| crystal | space group | system | functional | remark | result |
|---|---|---|---|---|---|
| LiIBr2 | P63/mmc | +2% uniaxial strain along [1-100], other dimensions held | r²SCAN | - | mean distance to the closest neighbouring atom 2.746 Å; shortest Br–neighbor distance in the first coordination shell 2.729 Å; maximum first-shell bond length around bromine 2.834 Å |
| Cs2AuAs | Cmcm | +1.5% biaxial strain in the (001) plane, other dimensions held | r²SCAN | - | mean distance to the closest neighbouring atom 3.114 Å; shortest Au–neighbor distance in the first coordination shell 2.506 Å; maximum first-shell bond length around gold 2.506 Å |
| In2GaAsPSb | Cm | +2.25% shear strain between [100] and [010] | r²SCAN | - | mean distance to the closest neighbouring atom 2.505 Å; shortest As–neighbor distance in the first coordination shell 2.513 Å; maximum first-shell bond length around arsenic 2.651 Å |
| MgCoGa | I4mm | on the lattice of MgRuGa | GGA-PBEsol | - | mean distance to the closest neighbouring atom 2.538 Å; mean distance between the cobalt site and the 4 closest atoms 2.467 Å |
| Hf4AsSnN2 | P-6m2 | on the lattice of Hf4AuSnN2 | r²SCAN | - | mean distance to the closest neighbouring atom 2.438 Å; mean distance between the arsenic site and the 12 closest atoms 2.996 Å |
| PtAl5 | P-3m1 | on the lattice of NiAl5 | r²SCAN | - | mean distance to the closest neighbouring atom 2.679 Å; mean distance between the platinum site and the 6 closest atoms 2.596 Å |
| CsAgSeF6 | P312 | on the lattice of CsKSeF6 | r²SCAN | - | mean distance to the closest neighbouring atom 2.148 Å; mean distance between the silver site and the 6 closest atoms 2.536 Å |
| Al3P2As | I-4m2 | +1.5% biaxial strain in the (001) plane, other dimensions held | r²SCAN | - | mean distance to the closest neighbouring atom 2.414 Å; shortest Al–neighbor distance in the first coordination shell 2.404 Å; maximum first-shell bond length around aluminum 2.460 Å |
| NiTe | R-3m | +2% uniaxial strain along [1-100], other dimensions held | r2SCAN+D3(BJ) | - | mean distance to the closest neighbouring atom 2.477 Å; shortest Te–neighbor distance in the first coordination shell 2.477 Å; maximum first-shell bond length around tellurium 2.505 Å |
| Mg3Cu2ZnSi2 | P3m1 | on the lattice of Mg3Ir2ZnSi2 | r²SCAN | - | mean distance to the closest neighbouring atom 2.551 Å; mean distance between the copper site and the 3 closest atoms 2.405 Å |
| In2GaNSb2 | P3m1 | +3% biaxial strain in the (11-20) plane, other dimensions held | r²SCAN | - | mean distance to the closest neighbouring atom 2.451 Å; shortest Sb–neighbor distance in the first coordination shell 2.626 Å; maximum first-shell bond length around antimony 2.975 Å |
| W2GaC | R3m | +2.4% biaxial strain in the (0001) plane, other dimensions held | r²SCAN | - | mean distance to the closest neighbouring atom 2.301 Å; shortest Ga–neighbor distance in the first coordination shell 2.781 Å; maximum first-shell bond length around gallium 3.067 Å |
| SnTiO3 | P21/m | on the lattice of PbTiO3 | r²SCAN | - | mean distance to the closest neighbouring atom 1.906 Å; mean distance between the tin site and the 5 closest atoms 2.473 Å |
| Cu2HgGeS2Te2 | Fmm2 | +1.6% biaxial strain in the (010) plane, other dimensions held | r²SCAN | - | mean distance to the closest neighbouring atom 2.448 Å; shortest Cu–neighbor distance in the first coordination shell 2.345 Å; maximum first-shell bond length around copper 2.605 Å |
| YSc2GaN4 | Cmmm | -2.4% biaxial strain in the (001) plane, other dimensions held | r²SCAN | - | mean distance to the closest neighbouring atom 2.207 Å; shortest Ga–neighbor distance in the first coordination shell 2.149 Å; maximum first-shell bond length around gallium 2.227 Å |
| SrGa2O4 | C2 | on the lattice of SrAl2O4 | r²SCAN | - | mean distance to the closest neighbouring atom 1.913 Å; mean distance between the gallium site and the 4 closest atoms 1.829 Å |
| CsGaSe2-mC16 | C2/c | on the lattice of CsAlSe2 | r²SCAN | - | mean distance to the closest neighbouring atom 2.759 Å; mean distance between the gallium site and the 4 closest atoms 2.414 Å |
| BeMn3Te4 | P3m1 | on the lattice of BeCd3Te4 | r²SCAN | - | mean distance to the closest neighbouring atom 2.701 Å; mean distance between the manganese site and the 4 closest atoms 2.792 Å |
| SrAg5 | P6/mmm | on the lattice of SrMg5 | r²SCAN | - | mean distance to the closest neighbouring atom 3.169 Å; mean first-shell distance at the Ag site 3.090 Å |
| hexagonal-diamond Ge | - | +3% uniaxial strain along [1-100], other dimensions held | r²SCAN | - | mean distance to the closest neighbouring atom 2.472 Å; shortest Ge–neighbor distance in the first coordination shell 2.472 Å; maximum first-shell bond length around germanium 2.493 Å |
| AuIn | P4/nmm | - | r²SCAN | - | mean distance to the closest neighbouring atom 2.788 Å; a 3.955 Å; c 5.601 Å; mean distance between the indium site and the 10 closest atoms 3.119 Å |
| VCu | P4/mmm | - | r²SCAN | doubtful | mean distance to the closest neighbouring atom 2.455 Å; a 2.455 Å; c 4.064 Å |
| LaPdZnSi2 | I-4m2 | on the lattice of LaPdZnGe2 | r²SCAN | - | mean distance to the closest neighbouring atom 2.670 Å; mean distance between the silicon site and the 5 closest atoms 2.545 Å |
| Ba2SrZr3O9 | P3m1 | on the lattice of Ba2SrTi3O9 | GGA-PBEsol | - | mean distance to the closest neighbouring atom 2.136 Å; mean distance between the zirconium site and the 6 closest atoms 1.978 Å |